First-principles data

formula, case, functional, remark, result
amorphous GeO2, "reaction Ge-O + CH3OH → Ge-OCH3 + H-O of one molecule with one Ge-O bond, mean over 3 typical bonds", PBE0-D3(BJ) on r2SCAN+rVV10 geometries, the same calculation in r2SCAN+rVV10 missed its lab check on reaction energies; a learned potential made the glass; at some sites the attacked bond doesn't fully break, product-state energy with the free molecule plus empty glass as the zero of energy (negative = more stable) 0.48 eV
Pt(CH2CHCH2)(CH2CHCH)* fragmentation step giving Pt(CH2CHCH2)* + CH2CHCH* on an Pt(111) slab, -, r2SCAN+rVV10//rev-vdW-DF2, this method puts whole depositions too far uphill, "reaction energy relative to isolated adsorbed species, without coadsorbate interactions -0.11 eV"
reaction Al(acac)(CH3)2* → Al(acac)(CH3)* + CH3* on Al/Cu-terminated η2-CuAl(001) (axes b < c < a), acac: acetylacetonate, RPBE//rev-vdW-DF2, this method puts whole depositions too far uphill, "reaction energy relative to isolated adsorbed species, without coadsorbate interactions -0.68 eV"
"CH3C(CH3)CH3* → CH3C(CH2)CH3* + H* on N-precovered, Si-terminated tetragonal WSi2(112) (7.2 N/nm²)", in-plane cell area 1.24 nm², optB88-vdW//rev-vdW-DF2, not checked against measurements; the surface itself rearranges, "reaction energy relative to isolated adsorbed species, without coadsorbate interactions 0.23 eV"